Simulation summary

Task: estimate the transition-state theory on r²SCAN+rVV10 (no better than guessing on published processes) result for the initial uptake of bis(ethylcyclopentadienyl)ruthenium after the inhibitor 1,2,4-triazole (100 Pa; a layer with a one-molecule gap in each cell wherever it stays) on Ru(0001) (bare) against a-Si$_{3}$N$_{4}$ terminated by NH$_{2}$ at 4.3 per nm² and NH at 4.3 per nm² (at 10 Pa precursor) (remark: this method missed its lab check on sticking probabilities; first steps on ideal surfaces, not a film's selectivity; one patch of a glass that a learned potential made; the slab has a lower form; this approach missed its lab check on selectivity; uptake on Ru(0001) may be too high; uptake on Si3N4 is rough).
Answer: log10 of the relative uptake rate on Ru(0001) versus Si$_{3}$N$_{4}$ at 150 °C 24.2, log10 of the relative uptake rate on Ru(0001) versus Si$_{3}$N$_{4}$ at 250 °C 20.6 and log10 of the relative uptake rate on Ru(0001) versus Si$_{3}$N$_{4}$ at 350 °C 18.1